DFT results

With r2SCAN+rVV10, we obtain for an isolated Ru adatom on Cu(111) whose top layer contains Bi at a fraction of 1/4 (remark: functionals disagree on its spin; the added element's arrangement is assumed) a shortest distance to an Cu atom at the transition state of the lowest-barrier hop of 2.31 Å, a transition-state height above the clean surface's topmost atom, for the lowest-barrier hop of 0.87 Å, a Bader partial charge at the lowest-barrier hop's transition state of -0.05 e and a magnitude of the adatom's Hirshfeld spin moment at the transition state of the lowest-barrier hop of 1.98 μ_B.